PBE+D3(BJ) predicts that Sr3Zn6As2PSb3 [P31m] (remark: doubtful: it includes the strain energy of another functional's geometry) has an energy of mixing ΔE_mix (reference states: SrZn2AsSb and SrZn2PSb, both in space group P3m1) of -0.400 meV/atom.